Ir5ZrP (space group P4/mmm, tetragonal), hafnium substituting for zirconium (HfZr), 1 out of 4
functional: DFT (r2SCAN)
substitution energy: -0.17 eV

chalcopyrite AISe (space group I-42d, tetragonal), sodium substituting for silver (NaAg), 1 out of 8
functional: hybrid DFT (HSE06)
substitution energy: -1.49 eV

InAgSeTe (space group R3m, rhombohedral), sulfur substituting for tellurium (STe), 1 out of 7
functional: hybrid DFT (HSE06)
substitution energy: -0.45 eV

nickel disilicide (space group Fm-3m, cubic), cadmium substituting for silicon (CdSi), 1 out of 32
functional: DFT-PBEsol
remark: doubtful
substitution energy: 0.69 eV

distrontium stannate (space group P42/ncm, tetragonal), hafnium substituting for tin (HfSn), 1 out of 4
functional: MACE-MPA-0 (machine-learned potential)
substitution energy: -5.83 eV

Cu3AsS4 (space group I-42m, tetragonal), magnesium substituting for copper (MgCu) (site 1 of 2), 1 out of 15
functional: MACE-MPA-0 (machine-learned potential)
substitution energy: -1.71 eV

Ga3Y4Mg (space group P4/mmm, tetragonal), cadmium substituting for magnesium (CdMg), 1 out of 4
functional: DFT (r2SCAN)
substitution energy: -0.59 eV

cadmium difluoride (space group P42/mnm, tetragonal), gallium substituting for cadmium (GaCd), 1 out of 8
functional: DFT-PBEsol
substitution energy: -0.42 eV

4H-Ge (space group P63/mmc), Ti substituting for Ge (site 2 of 2), 1 in 32
functional: MACE-MPA-0 (machine-learned potential)
substitution energy: 1.50 eV

antifluorite dilithium oxide, palladium substituting for lithium (PdLi), 1 out of 32
functional: WC
remark: doubtful: it includes the strain energy of another functional's geometry
substitution energy: 5.05 eV

Hf3GeCN (space group P-3m1, trigonal), silicon substituting for germanium (SiGe), 1 out of 6
functional: SevenNet-0 (machine-learned potential)
substitution energy: -0.02 eV

Al4AgNiCo2 (space group C2/m, monoclinic), iridium substituting for cobalt (IrCo), 1 out of 8
functional: DFT-PBEsol
substitution energy: -0.60 eV